Simulation summary

Within r2SCAN, AgSe₂Tm in P2₁2₁2₁, #19 is found to have a formation energy of -1.41 eV per atom.
Within r2SCAN, Cu₁₅Nb₂S₂₀V₃ in P4̄2m, #111 is found to have a shear modulus G of 27.9 GPa, a modulus of elasticity of 69.3 GPa, a Poisson's ratio σ of 0.24, a D_calc of 4.03 g/cc, a bulk modulus (K) of 45.2 GPa and a universal anisotropy index A^U of 0.55.
Within r2SCAN, Ba₄Ca₃Sr in Pmn2₁, #31 is found to have a number of electrons in occupied 5p states per Ba atom of 6.0 and a mean energy of the filled barium 5p states measured from the Fermi level of -14.55 eV.
Ti₃Zn₅ in I4/mmm, #139 was studied in r2SCAN, where its bare intraband plasma frequency ħω_p equals 3.44 eV, its lowest bare plasma energy over all polarisations equals 2.52 eV, its energy of the lowest-lying plasmon equals 14.71 eV, its solar absorptance of an opaque sample equals 45 %, its luminous transmittance of a 10 nm thick film equals 24 % and its energy width ΔE of the hyperbolic window equals 0.00 eV.